{"formula": "amorphous InGaZnO4", "case": "O atom (of a hydroxyl; neighbours Zn at 1.94 Å (which has 4 O), Ga at 1.94 Å (5 O); H at 0.994 Å; 0.99 Å from the defect) at interstitial H (charge -1; as a hydroxyl; nearest metals Zn at 2.4 Å, Ga at 2.5 Å, Ga at 2.7 Å, Zn at 2.9 Å and Zn at 2.9 Å)", "xc": "LAK ΔSCF on r2SCAN geometries", "remark": "a learned potential made the glass; it may ionize in a larger cell; metals trap two of the electrons, and in HSE06 such forms are almost never as stable as charge +1; without the cell's charged background, about 0.2 eV higher per unit of positive charge", "O 1s core-level binding energy shift relative to the O average in the defect-free film [eV]": 1.13}
{"formula": "a-La2O3 on a-HfO2", "case": "mean line of the regular O atoms inside the amorphous HfO2 in a stack", "xc": "PBEsol ΔSCF on HSE06 geometries", "remark": "one small model of the interface; includes this model's interface dipole", "O 1s binding energy shift relative to the average inside the amorphous La2O3 [eV]": 1.29}
{"formula": "adsorbate-free Rh (111) facet", "case": "O atom (bonded to H and C, and to Rh of the surface) of intact adsorbed EtOH, coverage 1.01 × 10¹⁴ cm⁻²", "xc": "RPBE ΔSCF on r2SCAN+rVV10 geometries", "remark": "not checked against measurements", "core-level O 1s binding-energy shift (relative to O bonded to H and C in gaseous EtOH, after adding the adsorbate-free surface's work function) [eV]": -1.03}
{"formula": "Al2O3 (amorphous) on In2O3(001) (bixbyite)", "case": "O atom (bonded to 3 Al at 1.79 to 1.82 Å; 4.6 Å into the amorphous Al2O3 from the interface) in a stack", "xc": "HSE06 ΔSCF", "remark": "atoms' shifts narrowly missed their lab check; one small model of the interface; includes this model's interface dipole", "core-level O 1s binding-energy shift (relative to the mean line inside the bixbyite In2O3) [eV]": 0.66}
{"formula": "β-trisilicon tetranitride", "sg": "P63/m", "case": "B_Si–O_N pair, charge 0, on the N site with 3 Si at 1.73 Å, atom: O with 2 Si at 1.65 Å, part of the defect", "xc": "PBEsol ΔSCF on r2SCAN geometries", "remark": "such values missed their lab check", "O 1s core-level shift with respect to O_N in the +1 charge state [eV]": -2.28}
{"formula": "rutile (titanium(IV) oxide)", "case": "Vac_Ti–H_i pair, charge -3, atom: O with 2 Ti at 1.80 to 1.81 Å, 2.1 Å from the defect", "xc": "r2SCAN ΔSCF", "remark": "such values missed their lab check", "EB(O 1s) − EB(O 1s, perfect crystal) [eV]": -0.41, "O 1s initial-state CLS vs. defect-free bulk [eV]": -0.33, "ΔEB(O 1s) due to final-state effects (vs. the pristine host) [eV]": -0.08}
{"formula": "amorphous In-Ga-Zn oxide (In:Ga:Zn = 3:1:2)", "case": "O atom (of a hydroxyl; neighbours In at 2.32 Å (which has 6 O), In at 2.34 Å (6 O), In at 2.36 Å (6 O); H at 0.972 Å; 0.97 Å from the defect) at interstitial H (charge +1; as a hydroxyl; nearest metals In at 2.6 Å, In at 2.6 Å, In at 2.7 Å, In at 3.1 Å and In at 3.3 Å)", "xc": "HSE06 ΔSCF on r2SCAN geometries", "remark": "a learned potential made the glass; without the cell's charged background, about 0.2 eV higher per unit of positive charge", "O 1s core-level binding energy shift relative to the O average in the defect-free film [eV]": 1.89}
{"formula": "Si3N4 with an overlayer of SiO2 (model 2)", "case": "O atom (bonded to 2 Si at 1.62 to 1.63 Å with an angle of 128°; 5.8 Å into the amorphous SiO2 from the interface) in a stack", "xc": "HSE06 ΔSCF", "remark": "atoms' shifts narrowly missed their lab check; one small model of the interface", "O 1s binding energy shift relative to the average inside the amorphous SiO2 [eV]": -0.14}
{"formula": "a-SiO2 on a-InGaZnO4", "case": "O atom (bonded to 2 Si at 1.59 to 1.63 Å with an angle of 158°; 2.9 Å from the defect's centre; 1.8 Å into the amorphous SiO2 from the interface) at an O vacancy with added Cl (charge +1; 0.6 Å into the amorphous InGaZnO4 from the interface) in a stack", "xc": "PBEsol ΔSCF on HSE06 geometries", "remark": "atoms' shifts narrowly missed their lab check; one small model of the interface; includes a wider rearrangement of the stack; includes this model's interface dipole", "O 1s core-electron binding energy shift (ΔCEBE), zeroed at the interior average of the amorphous InGaZnO4 film without the defect [eV]": 1.77, "initial-state term of the O 1s XPS chemical shift, measured from the mean peak position within the amorphous InGaZnO4 layer of the model without the defect [eV]": 0.20, "screening contribution to the O 1s binding-energy shift with respect to the average inside the a-InGaZnO4 without the defect [eV]": 1.57}
{"formula": "clean RuAl(110)", "case": "O atom (bonded to C, and to Al and Ru of the surface) of intact adsorbed hexafluoroacetylacetone (enol), coverage 1.00 × 10¹⁴ cm⁻²", "xc": "PBEsol ΔSCF on r2SCAN+rVV10 geometries", "remark": "not checked against measurements", "core-level O 1s binding-energy shift (relative to O bonded to C in gaseous Hhfac, after adding the adsorbate-free surface's work function) [eV]": -2.46}
{"formula": "SiO2-covered Si(110) (model #2)", "case": "O atom (bonded to 1 H at 0.96 Å and 1 Si at 1.60 Å with an angle of 127°; 3.5 Å into the amorphous SiO2 from the interface) in a stack", "xc": "r2SCAN ΔSCF on HSE06 geometries", "remark": "atoms' shifts narrowly missed their lab check; one small model of the interface", "O 1s binding energy shift relative to the average inside the amorphous SiO2 [eV]": 0.18}
{"formula": "amorphous In-Ga-Zn oxide (In:Ga:Zn = 1:3:2)", "case": "O atom (neighbours Ga at 1.83 Å (which has 4 O), Ga at 1.87 Å (4 O), In at 2.30 Å (6 O)), defect-free, quenched sample 3", "xc": "r2SCAN ΔSCF", "remark": "not checked against measurements; a learned potential made the glass", "O 1s core-level binding energy shift relative to the O average in the defect-free film [eV]": 0.08}
{"formula": "am-In2O3", "case": "O atom (neighbours In at 2.07 Å (which has 4 O), In at 2.11 Å (5 O), In at 2.16 Å (6 O); 2.58 Å from the defect) at an O vacancy (charge 0; the missing O was bonded to 3 In; nearest metals In at 1.7 Å, In at 2.1 Å, In at 2.3 Å, In at 3.3 Å and In at 4.0 Å)", "xc": "r2SCAN ΔSCF", "remark": "not checked against measurements; a learned potential made the glass; the structure isn't a minimum in HSE06; it may ionize in a larger cell", "O 1s core-level binding energy shift relative to the O average in the defect-free film [eV]": -0.15}
{"formula": "a-InGaO (In:Ga = 1:5)", "case": "O atom (neighbours Ga at 1.93 Å (which has 6 O), Ga at 1.99 Å (5 O), Ga at 2.16 Å (5 O), Ga at 2.20 Å (3 O); 2.96 Å from the defect) at an O vacancy holding one H (charge -1; as H on metal; the missing O was bonded to 1 In and 3 Ga; nearest metals Ga at 1.5 Å, Ga at 2.1 Å, Ga at 2.1 Å, In at 2.3 Å and In at 3.5 Å)", "xc": "HSE06 ΔSCF on r2SCAN geometries", "remark": "not checked against measurements; a learned potential made the glass; metals trap two of the electrons, and in HSE06 such forms are almost never as stable as charge +1; without the cell's charged background, about 0.2 eV higher per unit of positive charge", "O 1s core-level binding energy shift relative to the O average in the defect-free film [eV]": -0.26}
{"formula": "(110) surface of molybdenum with a 2×1 superstructure of oxygen in threefold hollows at half-monolayer coverage", "case": "O atom (in CH3O; bonded to C, and to 3 Mo of the surface) of reacted SiMe3(OMe) (split into C3H9Si (on O) and CH3O (on Mo)), coverage 0.89 × 10¹⁴ cm⁻²", "xc": "r2SCAN ΔSCF on r2SCAN+rVV10 geometries", "remark": "not checked against measurements; other products may be lower", "core-level O 1s binding-energy shift (relative to O bonded to C and Si in gaseous SiMe3(OMe), after adding the adsorbate-free surface's work function) [eV]": -0.41, "initial-state part of the O 1s shift (relative to O bonded to C and Si in gaseous SiMe3(OMe), after adding the adsorbate-free surface's work function) [eV]": 3.05, "final-state (screening) part of the O 1s shift (relative to O bonded to C and Si in gaseous SiMe3(OMe), after adding the adsorbate-free surface's work function) [eV]": -3.46}
{"formula": "amorphous Ga-Zn oxide (Ga:Zn = 2:1)", "case": "O atom (neighbours Ga at 1.81 Å (which has 4 O), Ga at 1.84 Å (4 O), Zn at 2.04 Å (4 O)), defect-free, quenched sample 1", "xc": "r2SCAN ΔSCF", "remark": "not checked against measurements; a learned potential made the glass", "O 1s core-level binding energy shift relative to the O average in the defect-free film [eV]": 0.09}
{"formula": "amorphous In-Ga-Zn oxide (In:Ga:Zn = 4:1:1)", "case": "hydroxyl's O at interstitial H (charge -1; with two electrons trapped on metals)", "xc": "LAK ΔSCF on r2SCAN geometries", "remark": "a learned potential made the glass; without the cell's charged background, about 0.2 eV higher per unit of positive charge; some sites may ionize in a larger cell; some sites aren't minima in HSE06; some sites include a lasting rearrangement of the glass; most sites are probably less stable than at charge +1", "average O 1s BE shift for the 3 sites with 1 In and 1 Ga nearest neighbors (vs. the O mean in the defect-free film) [eV]": 1.60}
{"formula": "Al2O3 on Al0.25Ga0.75N(0001)", "case": "O atom (bonded to 2 Al at 1.71 to 1.72 Å with an angle of 141°; 5.7 Å from the defect's centre; 1.5 Å into the amorphous Al2O3 from the interface at the N face (000-1) of Al0.25Ga0.75N) at an O vacancy (charge 0; 2.9 Å into the amorphous Al2O3 from the interface at the N face (000-1) of Al0.25Ga0.75N) in a stack", "xc": "PBEsol ΔSCF on HSE06 geometries", "remark": "atoms' shifts narrowly missed their lab check; one small model of the interface; the glass has partly ordered", "O 1s CLS vs. the same atom with the defect absent [eV]": -0.03, "O 1s chemical shift due to initial-state effects, relative to the same atom in the defect-free system [eV]": -0.04, "final-state component of the O 1s CLS vs. the same atom in the defect-free cell [eV]": 0.01}
{"formula": "amorphous HfO2 on amorphous SiO2 (model 2)", "case": "O atom (bonded to 2 Si at 1.65 to 1.68 Å and 1 Hf at 2.25 Å; 0.6 Å into the amorphous SiO2 from the interface) in a stack", "xc": "r2SCAN ΔSCF on HSE06 geometries", "remark": "atoms' shifts narrowly missed their lab check; one small model of the interface; includes this model's interface dipole", "O 1s binding energy shift relative to the average inside the amorphous HfO2 [eV]": 2.37}
{"formula": "SiO2-capped Si0.75Ge0.25(001) pseudomorphically strained to silicon", "case": "O atom (bonded to 2 Si at 1.64 to 1.65 Å with an angle of 152°; 1.5 Å from the defect's centre; 1.0 Å into the amorphous SiO2 from the interface) at a Ge vacancy (charge 0; 0.5 Å into the Si0.75Ge0.25 from the interface) in a stack", "xc": "PBEsol ΔSCF on HSE06 geometries", "remark": "atoms' shifts narrowly missed their lab check; one small model of the interface; the alloy is an ordered stand-in; atoms move off their sites", "O 1s core-electron binding energy shift (ΔCEBE), zeroed at the interior average of the amorphous SiO2 film without the defect [eV]": -0.59, "initial-state term of the O 1s XPS chemical shift, measured from the mean peak position within the amorphous SiO2 layer of the model without the defect [eV]": 0.28, "screening contribution to the O 1s binding-energy shift with respect to the average inside the a-SiO2 without the defect [eV]": -0.87}
{"formula": "monoclinic ZrO2(010) between TiN(001) electrodes with 5.5 more O per nm²", "case": "O atom (bonded to 3 Ti at 1.88 to 2.05 Å; bonded to the added Ti; 1.8 Å into the monoclinic ZrO2(010) from the electrode's outer plane) at Ti on Zr's site (3.0 Å into the monoclinic ZrO2(010) from the electrode's outer plane) in a stack", "xc": "PBEsol ΔSCF on r2SCAN geometries", "remark": "atoms' shifts narrowly missed their lab check; one small model of the interface", "O 1s CLS vs. the same atom with the defect absent [eV]": 0.18, "O 1s chemical shift due to initial-state effects, relative to the same atom in the defect-free system [eV]": 0.30, "final-state component of the O 1s CLS vs. the same atom in the defect-free cell [eV]": -0.12}
{"formula": "amorphous In-Ga-Zn oxide (In:Ga:Zn = 2:3:1)", "case": "O atom (neighbours Ga at 1.95 Å (which has 5 O), Zn at 1.99 Å (4 O), In at 2.13 Å (6 O); 3.48 Å from the defect) at an O vacancy (charge 0; the missing O was bonded to 1 In and 2 Ga; nearest metals In at 1.4 Å, Ga at 2.0 Å, Ga at 2.5 Å, Zn at 3.5 Å and Ga at 3.5 Å)", "xc": "LAK ΔSCF on r2SCAN geometries", "remark": "not checked against measurements; a learned potential made the glass", "O 1s core-level binding energy shift relative to the O average in the defect-free film [eV]": -0.14}
{"formula": "bare W(110)", "case": "O atom (in MoO2; bonded to Mo, and to 3 W of the surface; one of 2 alike) of the adsorbed product of the step MoO2Cl* → MoO2* + Cl* (earlier: MoO2Cl2 dissociates at its bond to Cl), coverage 0.88 per nm²", "xc": "RPBE ΔSCF on r2SCAN+rVV10 geometries", "remark": "not checked against measurements; the product may have lower forms", "O 1s core-level shift (CLS) from O bound to Mo in gas-phase MoO2Cl2 after conversion to the vacuum scale by adding the adsorbate-free surface's work function [eV]": -2.61}
{"formula": "a-InGaO (In:Ga = 2:1)", "case": "hydroxyl's O at interstitial H (charge -1; with two electrons trapped on metals)", "xc": "LAK ΔSCF on r2SCAN geometries", "remark": "a learned potential made the glass; without the cell's charged background, about 0.2 eV higher per unit of positive charge; some sites may ionize in a larger cell; some sites aren't minima in HSE06; some sites include a lasting rearrangement of the glass; most sites are probably less stable than at charge +1", "site-averaged O 1s CLS (8 sites, site BE minus mean O BE in the defect-free film) [eV]": 1.29, "XPS binding-energy shift of O 1s from the oxygen average in the defect-free film (lowest value among 8 sites) [eV]": 0.30, "maximum ΔEB(O 1s) over 8 sites, referenced to the mean for O in the defect-free film [eV]": 2.20}
{"formula": "a-Al2O3 on a-InGaZn4O7", "case": "O atom (bonded to 1 Al at 1.71 Å and 2 Zn at 1.90 to 1.93 Å; 4.3 Å from the defect's centre; 0.1 Å into the amorphous Al2O3 from the interface) at an O vacancy with 2 N in place of 2 O beside it (charge 0; 1.3 Å into the amorphous Al2O3 from the interface) in a stack", "xc": "r2SCAN ΔSCF on HSE06 geometries", "remark": "atoms' shifts narrowly missed their lab check; one small model of the interface; includes a wider rearrangement of the stack; atoms move off their sites", "O 1s CLS vs. the same atom with the defect absent [eV]": 0.02}
{"formula": "Ir(111) slab with a p(2×2) array of O adatoms in threefold fcc positions (¼ monolayer)", "case": "O atom (in C2H3O; bonded to C, and to Ir of the surface) of reacted acetic acid (split into C2H3O (on Ir and O) and OH (on Ir)), coverage 0.98 × 10¹⁴ cm⁻²", "xc": "r2SCAN ΔSCF on r2SCAN+rVV10 geometries", "remark": "not checked against measurements; other products may be lower", "O 1s core-level shift (CLS) from O bound to C in gas-phase AcOH after conversion to the vacuum scale by adding the adsorbate-free surface's work function [eV]": -1.30, "initial-state contribution to the oxygen 1s chemical shift from oxygen bonded to carbon in AcOH vapour, corrected by adding the adsorbate-free substrate's work function [eV]": 2.12, "final-state relaxation contribution to the O 1s chemical shift from oxygen bonded to carbon in the free AcOH molecule, vacuum-referenced by adding the adsorbate-free surface's work function [eV]": -3.42}
{"formula": "HfZrO4 (hafnium zirconate)", "sg": "Pc", "case": "point defect Ge_Hf, polar orthorhombic phase, Hf and Zr in alternate (001) planes, charge -2, atom: O with 1 Ge at 1.96 Å, 1 Hf at 2.08 Å and 1 Zr at 2.11 Å, 2.0 Å from the defect", "xc": "HSE06 ΔSCF on r2SCAN geometries", "remark": "such values missed their lab check", "O 1s XPS chemical shift vs. the equivalent site in the defect-free crystal [eV]": -0.50, "O 1s XPS chemical shift vs. the mean of all oxygen sites in the defect-free crystal [eV]": -0.74}
{"formula": "α-cristobalite SiO2(101) with 4.9 single silanols per nm²", "case": "O atom (in C2HO3Ru; bonded to H and Ru; accepting an H bond from O) of the adsorbed product of the step O-Ru(C5H5)(CO)2* + H2O → O-Ru(OH)(CO)2* + CpH (earlier: RuCpEt(CO)2 binds at O-H and loses Et as C2H6), coverage 0.61 per nm²", "xc": "r2SCAN ΔSCF on r2SCAN+rVV10 geometries", "remark": "not checked against measurements; the product may have lower forms", "ΔBE(O 1s) vs. gas-phase H2O (reference O bonded to 2 H) [eV]": -2.18, "O 1s binding-energy shift excluding final-state relaxation, relative to O coordinated to 2 H in gaseous H2O [eV]": 0.80, "final-state component ΔE_final of the O 1s shift from O bonded to 2 H in H2O gas [eV]": -2.98}
{"formula": "HfO2/SiO2/(110) Si heterostructure", "case": "O atom (bonded to 4 Hf at 2.08 to 2.41 Å; 3.5 Å into the amorphous HfO2 from the SiO2/HfO2 interface nearest the channel's lower face) in a stack", "xc": "HSE06 ΔSCF", "remark": "atoms' shifts narrowly missed their lab check; one small model of the interface; includes this model's interface dipole", "O 1s core-electron binding-energy shift ΔEb against the interior average of the amorphous SiO2 on the top face of the channel [eV]": -1.47}
{"formula": "a-In–Ga–Zn–O with cation ratio In:Ga:Zn = 4:2:3", "case": "O atom (neighbours Ga at 1.94 Å (which has 5 O), Ga at 2.00 Å (5 O), In at 2.18 Å (5 O), In at 2.22 Å (6 O)), defect-free, melt-quenched sample 1", "xc": "r2SCAN ΔSCF", "remark": "not checked against measurements; a learned potential made the glass", "O 1s core-level binding energy shift relative to the O average in the defect-free film [eV]": 0.03}
{"formula": "adsorbate-free Ru (0001) facet", "case": "O atom (bonded to C) of intact adsorbed CO, coverage 0.99 × 10¹⁴ cm⁻²", "xc": "PBEsol ΔSCF on r2SCAN+rVV10 geometries", "remark": "not checked against measurements", "O 1s core-level shift (CLS) from O bound to C in gas-phase CO after conversion to the vacuum scale by adding the adsorbate-free surface's work function [eV]": -5.82}
{"formula": "SiO2 on the {0001} faces of 4H-SiC (structural model 4)", "case": "O atom (bonded to 2 Si at 1.63 to 1.65 Å with an angle of 131°; 3.0 Å from the defect's centre; 0.9 Å into the amorphous SiO2 from the interface at the Si face (0001) of 4H-SiC) at a regular C-C bond with added H (charge -1; 0.5 Å into the 4H-SiC from the interface at the Si face (0001) of 4H-SiC) in a stack", "xc": "HSE06 ΔSCF", "remark": "atoms' shifts narrowly missed their lab check; one small model of the interface; the named bond stays whole, and another breaks", "O 1s core-electron binding energy shift (ΔCEBE), zeroed at the interior average of the amorphous SiO2 film without the defect [eV]": -1.30}